- Cr2Ga2Se3S3 in Cm: PBE0-1/3 (remark: doubtful: it includes the strain energy of another functional's geometry) ΔH_mix relative to CrGaSe3 (Cmc21) and CrGaS3 (Cmc21) 11.11 meV per atom